According to ωB97M-V//r2SCAN+rVV10, the reaction Zr* + 4 F* + Al(CH3)3(g) → Zr vacancy + ZrF3(CH3)(g) + AlF(CH3)2(g) at a top Zr atom (originally bonded to 6 F) on (1̄11) crystal plane of beta-phase ZrF₄, as a surface (1.80 nm² cell) (remark: r2SCAN+rVV10 missed its lab check on which materials etch) has a total reaction energy per atom removed of 2.96 eV.
At the RPBE//r2SCAN+rVV10 level, the reaction Hf* + 4 F* + Hhfac(g) → HfF3(hfac)(g) + HF(g) at the added Hf atom (originally bonded to 6 F) on HfF₄(100) carrying one additional HfF₄ formula unit (1.52 nm² cell) (remark: r2SCAN+rVV10 missed its lab check on which materials etch) shows a total reaction energy per atom removed of 0.08 eV.
According to ωB97M-V//r2SCAN+rVV10, the etch reaction CoCl2(s) + CH3OH(g) → CoCl(OCH3)(g) + HCl(g) of bulk solid phase of CoCl₂ (R-3m) (remark: only r2SCAN+rVV10 has a lab check's verdict) has a total reaction energy per atom removed of 3.13 eV.
According to HSE06-D3(BJ)//r2SCAN+rVV10, the etch reaction MgF2(s) + 2 HCl(g) → MgCl2(g) + 2 HF(g) of bulk solid phase of MgF₂ (P42/mnm) (remark: only r2SCAN+rVV10 has a lab check's verdict) has a total reaction energy per atom removed of 3.71 eV.
At the HSE06-D3(BJ)//r2SCAN+rVV10 level, the etch reaction NiCl2(s) + H2(g) → NiHCl(g) + HCl(g) of bulk solid phase of NiCl₂ (R-3m) (remark: only r2SCAN+rVV10 has a lab check's verdict) shows a total reaction energy per atom removed of 4.00 eV.
At the ωB97M-V//r2SCAN+rVV10 level, the reaction Y* + 3 F* + 3 SiH4(g) → Y vacancy + YH3(g) + 3 SiH3F(g) at a top Y atom (originally bonded to 8 F) on YF3(010) (1.66 nm² cell) (remark: r2SCAN+rVV10 missed its lab check on which materials etch) shows a total reaction energy per atom removed of 10.46 eV.
According to RPBE//r2SCAN+rVV10, the reaction Hf* + 4 F* + NH3(g) → Hf vacancy + HfF4(NH3)(g) at a top Hf atom (originally bonded to 5 F and 1 O) on amorphous HfO₂ film surface carrying 6.7 fluorine atoms per nm² (1.19 nm² cell) (remark: not checked against measurements; one patch of a glass that a learned potential made; the surface is metastable, as it has a lower form) has a total reaction energy per atom removed of 0.78 eV.
According to HSE06-D3(BJ)//r2SCAN+rVV10, the reaction Al* + 3 F* + 2 HNMe2(g) → Al vacancy + AlF(NMe2)2(g) + 2 HF(g) at a top Al atom (originally bonded to 3 O and 3 F) on fluorinated α-Al₂O₃ (0001) surface with an F coverage of 15.3 nm⁻² (1.37 nm² cell) (remark: r2SCAN+rVV10 missed its lab check on which materials etch) has a total reaction energy per atom removed of 6.48 eV.
According to HSE06-D3(BJ)//r2SCAN+rVV10, the reaction Ga* + 3 F* + pyridine(g) → Ga vacancy + GaF3(py)(g) (py = pyridine) at a top Ga atom (originally bonded to 3 F and 2 O) on fluorinated β-Ga2O3(010), with 11.6 F per nm² (1.37 nm² cell) (remark: not checked against measurements; the surface is metastable, as it has a lower form) has a total reaction energy per atom removed of 2.58 eV.
At the ωB97M-V//r2SCAN+rVV10 level, the etch reaction ZnCl2(s) + 2 HNMe2(g) → Zn(NMe2)2(g) + 2 HCl(g) of bulk solid phase of ZnCl₂ (Pna21) (remark: only r2SCAN+rVV10 has a lab check's verdict) shows a total reaction energy per atom removed of 4.18 eV.
According to ωB97M-V//r2SCAN+rVV10, the reaction In* + 3 F* + HCOOH(g) → In vacancy + InF2(HCOO)(g) + HF(g) at a top In atom (originally bonded to 6 F) on (011̄2) surface of InF₃ (1.17 nm² cell) (remark: r2SCAN+rVV10 missed its lab check on which materials etch) has a total reaction energy per atom removed of 4.27 eV.
According to ωB97M-V//r2SCAN+rVV10, the etch reaction MgCl2(s) + 2 iPrOH(g) → Mg(OiPr)2(g) + 2 HCl(g) of bulk solid phase of MgCl₂ (R-3m) (remark: only r2SCAN+rVV10 has a lab check's verdict) has a total reaction energy per atom removed of 4.44 eV.
At the RPBE//r2SCAN+rVV10 level, the reaction Mg* + 2 H(Me2amd)(g) → Mg vacancy holding 2 H + Mg(Me2amd)2(g) (Me2amd = N,N'-dimethylacetamidinate) at a top Mg atom (originally bonded to 5 O) on unpassivated MgO(100) surface (1.41 nm² cell) (remark: r2SCAN+rVV10 missed its lab check on which materials etch) shows a total reaction energy per atom removed of 1.59 eV.
At the r2SCAN+rVV10 level, the reaction Zn* + 2 F* + HI(g) → Zn vacancy + ZnFI(g) + HF(g) at a top Zn atom (originally bonded to 4 F and 1 O) on fluorinated wurtzite ZnO (101̄0) surface with an F coverage of 11.9 nm⁻² (1.34 nm² cell) (remark: this method missed its lab check on which materials etch; the surface is metastable, as it has a lower form) shows a total reaction energy per atom removed of 1.82 eV.
According to ωB97M-V//r2SCAN+rVV10, the reaction Al* + 3 F* + 3 HCl(g) → Al vacancy + AlCl3(g) + 3 HF(g) at a top Al atom (originally bonded to 5 F) on α-AlF3(01-12) at its fivefold site (1.92 nm² cell) (remark: r2SCAN+rVV10 missed its lab check on which materials etch) has a total reaction energy per atom removed of 6.12 eV.
According to r2SCAN+rVV10, the etch reaction CuI(s) + HNMe2(g) → Cu(NMe2)(g) + HI(g) of bulk solid phase of CuI (F-43m) has a total reaction energy per atom removed of 4.56 eV.
At the r2SCAN+rVV10 level, the reaction Zr* + 4 F* + 4 HCl(g) → Zr vacancy + ZrCl4(g) + 4 HF(g) at a top Zr atom (originally bonded to 6 F) on (100) crystal plane of beta-phase ZrF₄, as a surface (1.54 nm² cell) (remark: this method missed its lab check on which materials etch) shows a total reaction energy per atom removed of 4.24 eV.
At the ωB97M-V//r2SCAN+rVV10 level, the reaction Sn* + 4 F* + Hacac(g) → Sn vacancy + SnF3(acac)(g) + HF(g) at a top Sn atom (originally bonded to 6 F) on (001) surface of SnF₄ (1.65 nm² cell) (remark: r2SCAN+rVV10 missed its lab check on which materials etch) shows a total reaction energy per atom removed of 3.78 eV.
According to rev-vdW-DF2//r2SCAN+rVV10, the etch reaction GaF3(s) + 2 HI(g) → GaFI2(g) + 2 HF(g) of bulk solid phase of GaF₃ (R-3c) (remark: only r2SCAN+rVV10 has a lab check's verdict) has a total reaction energy per atom removed of 1.03 eV.
At the r2SCAN+rVV10 level, the reaction La* + 3 F* + CH4(g) → La vacancy + LaF2(CH3)(g) + HF(g) at a top La atom (originally bonded to 9 F) on LaF3(0001) (1.33 nm² cell) (remark: this method missed its lab check on which materials etch) shows a total reaction energy per atom removed of 9.17 eV.
At the r2SCAN+rVV10 level, the etch reaction CaF2(s) + Hacac(g) → CaF(acac)(g) + HF(g) of bulk solid phase of CaF₂ (Fm-3m) shows a total reaction energy per atom removed of 4.01 eV.
At the r2SCAN+rVV10 level, the etch reaction CuCl2(s) + NH3(g) → CuCl2(NH3)(g) of bulk solid phase of CuCl₂ (C2/m) shows a total reaction energy per atom removed of 0.67 eV.
According to rev-vdW-DF2//r2SCAN+rVV10, the reaction Al* + 3 F* + Zn(C2H5)2(g) → Al vacancy + AlF2(C2H5)(g) + ZnF(C2H5)(g) at a top Al atom (originally bonded to 4 F and 2 O) on amorphous AlOF (in a rebuilt form of the surface, 1.39 nm² cell) (remark: r2SCAN+rVV10 missed its lab check on which materials etch; one site of one small amorphous model) has a total reaction energy per atom removed of 5.16 eV.
At the rev-vdW-DF2//r2SCAN+rVV10 level, the reaction Sc* + 3 F* + C2H6(g) → Sc vacancy + ScF2(C2H5)(g) + HF(g) at a top Sc atom (originally bonded to 5 F) on (100) ScF₃ at the fivefold site (1.62 nm² cell) (remark: r2SCAN+rVV10 missed its lab check on which materials etch; the vacancy's form may be peculiar to r2SCAN+rVV10) shows a total reaction energy per atom removed of 7.57 eV.